Relaxed structures from a DFT study of Mg on Si's site next to Ti on Si's site in Si3N4 (P63/m)

They can include metastable forms, forms that only their symmetry keeps from distorting, and reference structures, such as a clean host or a free molecule. Many lattices were held, and may come from another functional. Learned potentials proposed many of the starting structures, and made any amorphous part.

A supercell with the defect (1 Mg, 48 N, 34 Si and 1 Ti atoms, charge -1, net moment 1 μB), relaxed in r2SCAN:
84
Lattice="3.8027 -6.5865 -5.8122 3.8027 6.5865 -5.8122 7.6055 0 5.8122" pbc="T T T"
N 9.963 -0.212 -9.512
N 6.525 2.215 -9.49
N 6.279 -1.952 -9.445
Si 5.411 -1.501 -8.01
Si 9.999 -1.128 -8.037
N 5.257 0.222 -7.998
Si 7.342 2.707 -8.042
N 10.027 -0.082 -6.756
N 6.206 -1.986 -6.565
Ti 9.77 1.664 -6.561
Si 7.807 -2.688 -6.523
Si 5.216 1.148 -6.535
N 6.612 2.184 -6.533
N 5.187 -4.612 -5.141
Si 3.608 -3.915 -5.101
N 8.511 -2.26 -5.087
N 11.56 -2.302 -5.086
N 3.817 -2.2 -5.092
Si 5.417 -1.529 -5.088
Si 13.085 -1.498 -5.088
Mg 10.005 -1.038 -5.076
N 5.251 0.203 -5.078
N 12.83 0.21 -5.093
N 4.83 4.378 -5.1
N 7.584 4.412 -5.07
Si 6.2 5.435 -5.116
Si 7.366 2.699 -5.031
N 8.913 2.036 -4.889
Si 6.003 -5.071 -3.689
N 7.594 -4.417 -3.601
Si 7.803 -2.681 -3.649
N 6.206 -1.982 -3.617
N 2.436 -0.215 -3.609
Si 5.191 1.142 -3.616
Si 12.739 1.174 -3.643
N 3.81 2.178 -3.648
N 6.544 2.214 -3.58
N 11.402 2.254 -3.619
Si 4.04 3.89 -3.631
N 10.027 4.64 -3.625
Si 9.81 1.569 -3.521
N 10.096 -0.054 -3.424
N 5.099 -4.505 -2.381
N 11.42 -2.193 -2.266
Si 11.219 -3.916 -2.202
N 3.776 -2.176 -2.158
N 8.622 -2.132 -2.189
Si 5.38 -1.542 -2.176
Si 2.413 -1.148 -2.172
Si 10.032 -1.112 -2.172
N 5.228 0.188 -2.167
N 4.826 4.389 -2.184
Si 9.205 5.084 -2.17
N 8.981 2.051 -2.074
Si 7.39 2.692 -2.138
N 7.602 4.414 -2.13
Si 2.21 1.518 -0.761
N 3.795 2.168 -0.777
Si 9.028 -5.415 -0.734
N 10.452 -4.423 -0.749
N 7.755 -4.306 -0.703
Si 7.857 -2.618 -0.727
N 6.208 -2.023 -0.716
N 2.368 -0.204 -0.741
N 10.049 -0.226 -0.679
Si 5.174 1.149 -0.724
Si 9.84 1.486 -0.699
N 6.585 2.159 -0.705
N 11.428 2.178 -0.724
Si 11.634 3.889 -0.738
N 10.077 4.641 -0.737
N 8.613 -2.098 0.743
Si 5.38 -1.526 0.735
N 5.212 0.2 0.726
N 8.993 1.87 0.746
Si 7.429 2.591 0.734
Si 10.052 -1.154 0.753
Si 7.814 -2.64 2.175
Si 5.175 1.154 2.182
Si 9.839 1.494 2.182
N 6.595 2.155 2.177
N 8.625 -2.167 3.631
N 5.248 0.213 3.633
N 8.994 1.97 3.602

A supercell with the defect (1 Mg, 48 N, 34 Si and 1 Ti atoms, charge -1, net moment 1 μB), relaxed in HSE06:
84
Lattice="3.8027 -6.5865 -5.8122 3.8027 6.5865 -5.8122 7.6055 0 5.8122" pbc="T T T"
N 9.966 -0.212 -9.511
N 6.525 2.212 -9.489
N 6.278 -1.955 -9.445
Si 5.408 -1.504 -8.01
Si 10.002 -1.127 -8.037
N 5.256 0.221 -7.997
Si 7.339 2.708 -8.042
N 10.028 -0.074 -6.76
N 6.205 -1.987 -6.566
Ti 9.774 1.662 -6.564
Si 7.805 -2.689 -6.524
Si 5.215 1.147 -6.535
N 6.61 2.185 -6.534
N 5.185 -4.614 -5.139
Si 3.606 -3.914 -5.1
N 8.507 -2.259 -5.088
N 11.561 -2.304 -5.086
N 3.818 -2.201 -5.09
Si 5.417 -1.531 -5.088
Si 13.096 -1.494 -5.088
Mg 9.998 -1.031 -5.076
N 5.249 0.202 -5.078
N 12.831 0.21 -5.093
N 4.83 4.38 -5.099
N 7.585 4.411 -5.071
Si 6.203 5.435 -5.116
Si 7.366 2.699 -5.033
N 8.915 2.033 -4.897
Si 6.001 -5.071 -3.687
N 7.593 -4.418 -3.6
Si 7.803 -2.683 -3.647
N 6.207 -1.981 -3.617
N 2.435 -0.214 -3.61
Si 5.19 1.141 -3.616
Si 12.736 1.173 -3.641
N 3.811 2.179 -3.648
N 6.544 2.214 -3.582
N 11.401 2.257 -3.617
Si 4.043 3.889 -3.629
N 10.027 4.64 -3.626
Si 9.809 1.574 -3.521
N 10.101 -0.049 -3.422
N 5.1 -4.503 -2.376
N 11.419 -2.193 -2.277
Si 11.217 -3.913 -2.202
N 3.776 -2.177 -2.158
N 8.625 -2.133 -2.189
Si 5.38 -1.543 -2.177
Si 2.415 -1.147 -2.172
Si 10.036 -1.112 -2.173
N 5.225 0.188 -2.167
N 4.827 4.391 -2.182
Si 9.203 5.082 -2.171
N 8.979 2.051 -2.075
Si 7.388 2.695 -2.139
N 7.602 4.415 -2.12
Si 2.209 1.518 -0.759
N 3.793 2.168 -0.779
Si 9.026 -5.414 -0.734
N 10.45 -4.421 -0.749
N 7.752 -4.305 -0.702
Si 7.86 -2.617 -0.727
N 6.212 -2.018 -0.717
N 2.37 -0.203 -0.741
N 10.048 -0.227 -0.679
Si 5.171 1.148 -0.724
Si 9.841 1.485 -0.702
N 6.584 2.158 -0.706
N 11.428 2.177 -0.724
Si 11.636 3.887 -0.737
N 10.076 4.638 -0.738
N 8.617 -2.1 0.743
Si 5.381 -1.527 0.734
N 5.212 0.2 0.727
N 8.995 1.87 0.745
Si 7.428 2.577 0.733
Si 10.054 -1.154 0.753
Si 7.816 -2.639 2.176
Si 5.173 1.153 2.183
Si 9.84 1.495 2.183
N 6.594 2.155 2.177
N 8.626 -2.167 3.632
N 5.248 0.213 3.634
N 8.992 1.969 3.603

A supercell with the defect (1 Mg, 48 N, 34 Si and 1 Ti atoms, charge -1, net moment 1 μB), relaxed in PBEsol:
84
Lattice="3.8027 -6.5865 -5.8122 3.8027 6.5865 -5.8122 7.6055 0 5.8122" pbc="T T T"
N 9.963 -0.196 -9.516
N 6.506 2.21 -9.49
N 6.29 -1.963 -9.443
Si 5.422 -1.518 -8.01
Si 10.009 -1.112 -8.042
N 5.257 0.207 -7.997
Si 7.321 2.707 -8.042
N 10.026 -0.049 -6.766
N 6.222 -1.996 -6.562
Ti 9.76 1.693 -6.562
Si 7.83 -2.69 -6.524
Si 5.204 1.134 -6.535
N 6.596 2.179 -6.534
N 5.182 -4.596 -5.14
Si 3.592 -3.917 -5.098
N 8.541 -2.252 -5.087
N 11.551 -2.297 -5.084
N 3.819 -2.202 -5.089
Si 5.427 -1.546 -5.087
Si 13.065 -1.528 -5.085
Mg 10.04 -1.017 -5.087
N 5.245 0.187 -5.078
N 12.822 0.192 -5.092
N 4.846 4.376 -5.102
N 7.583 4.411 -5.075
Si 6.207 5.447 -5.119
Si 7.347 2.698 -5.034
N 8.903 2.039 -4.893
Si 6 -5.055 -3.687
N 3.809 2.178 -3.651
N 7.598 -4.415 -3.6
N 10.382 -4.432 -3.633
Si 7.826 -2.683 -3.646
N 6.222 -1.991 -3.617
N 2.446 -0.2 -3.608
Si 5.179 1.126 -3.615
Si 12.723 1.154 -3.645
N 6.527 2.21 -3.581
N 11.4 2.256 -3.618
Si 4.055 3.889 -3.632
N 10.037 4.628 -3.625
Si 9.803 1.585 -3.52
N 10.116 -0.041 -3.424
N 5.093 -4.484 -2.38
Si 11.2 -3.917 -2.201
N 3.775 -2.177 -2.155
N 11.421 -2.193 -2.242
N 8.638 -2.13 -2.187
Si 5.387 -1.56 -2.176
Si 2.422 -1.134 -2.172
Si 10.044 -1.102 -2.168
N 5.225 0.172 -2.166
N 4.844 4.39 -2.183
N 7.598 4.417 -2.154
Si 9.21 5.065 -2.169
N 8.968 2.065 -2.074
Si 7.368 2.698 -2.138
Si 2.204 1.536 -0.761
N 3.797 2.17 -0.781
Si 9.016 -5.435 -0.73
N 10.439 -4.432 -0.746
N 7.751 -4.311 -0.699
Si 7.873 -2.622 -0.725
N 6.216 -2.041 -0.715
N 2.37 -0.187 -0.742
N 10.057 -0.213 -0.678
Si 5.169 1.136 -0.723
Si 9.828 1.501 -0.698
N 6.568 2.16 -0.704
N 11.425 2.176 -0.726
Si 11.646 3.888 -0.739
N 10.085 4.63 -0.735
N 8.627 -2.093 0.742
Si 5.387 -1.542 0.736
N 5.208 0.186 0.726
N 8.976 1.876 0.745
Si 7.412 2.624 0.736
Si 10.063 -1.141 0.756
Si 7.831 -2.64 2.175
Si 5.171 1.14 2.183
Si 9.829 1.511 2.179
N 8.64 -2.165 3.631
N 5.242 0.197 3.634
N 8.985 1.984 3.601

A supercell with the defect (1 Mg, 48 N, 34 Si and 1 Ti atoms, charge -1, net moment 1 μB), relaxed in RPBE:
84
Lattice="3.8027 -6.5865 -5.8122 3.8027 6.5865 -5.8122 7.6055 0 5.8122" pbc="T T T"
N 9.959 -0.199 -9.514
N 6.506 2.21 -9.492
N 6.292 -1.958 -9.444
Si 5.422 -1.514 -8.011
Si 10.004 -1.112 -8.04
N 5.264 0.21 -7.998
Si 7.321 2.705 -8.044
N 10.024 -0.056 -6.762
N 6.22 -1.993 -6.563
Ti 9.761 1.69 -6.562
Si 7.826 -2.688 -6.521
Si 5.208 1.135 -6.535
N 6.602 2.177 -6.533
N 5.18 -4.603 -5.142
Si 3.594 -3.918 -5.099
N 11.553 -2.299 -5.085
N 3.818 -2.203 -5.091
N 8.537 -2.246 -5.087
Si 5.426 -1.543 -5.087
Si 13.073 -1.521 -5.086
Mg 10.034 -1.018 -5.084
N 5.253 0.19 -5.078
N 12.822 0.194 -5.094
N 4.842 4.378 -5.101
N 7.583 4.41 -5.071
Si 6.205 5.445 -5.118
Si 7.348 2.696 -5.031
N 8.897 2.027 -4.889
Si 5.999 -5.058 -3.689
N 3.809 2.178 -3.651
N 7.597 -4.414 -3.599
Si 7.822 -2.679 -3.649
N 6.22 -1.988 -3.617
N 2.445 -0.203 -3.608
Si 5.182 1.127 -3.615
Si 12.721 1.157 -3.645
N 6.528 2.211 -3.579
N 11.398 2.258 -3.621
Si 4.054 3.889 -3.631
N 10.035 4.633 -3.625
Si 9.802 1.581 -3.519
N 10.12 -0.043 -3.426
N 5.088 -4.494 -2.384
N 11.421 -2.195 -2.253
Si 11.204 -3.92 -2.202
N 3.774 -2.178 -2.155
N 8.632 -2.12 -2.19
Si 5.386 -1.558 -2.176
Si 2.419 -1.136 -2.171
Si 10.043 -1.102 -2.171
N 5.231 0.174 -2.165
N 4.838 4.394 -2.182
Si 9.21 5.069 -2.169
N 8.968 2.06 -2.073
Si 7.37 2.695 -2.136
N 7.598 4.417 -2.141
Si 2.205 1.532 -0.761
N 3.797 2.17 -0.779
Si 9.019 -5.431 -0.731
N 10.445 -4.436 -0.748
N 7.758 -4.305 -0.698
Si 7.871 -2.616 -0.727
N 6.214 -2.038 -0.715
N 2.366 -0.19 -0.741
N 10.058 -0.216 -0.679
Si 5.17 1.137 -0.723
Si 9.83 1.496 -0.699
N 6.571 2.157 -0.703
N 11.426 2.176 -0.726
Si 11.645 3.888 -0.739
N 10.086 4.635 -0.736
N 8.619 -2.082 0.742
Si 5.386 -1.539 0.736
N 5.211 0.188 0.726
N 8.976 1.867 0.745
Si 7.415 2.612 0.735
Si 10.062 -1.142 0.755
Si 7.827 -2.637 2.174
Si 5.171 1.143 2.183
Si 9.831 1.507 2.179
N 6.583 2.152 2.179
N 8.635 -2.162 3.63
N 5.246 0.2 3.633
N 8.985 1.978 3.601
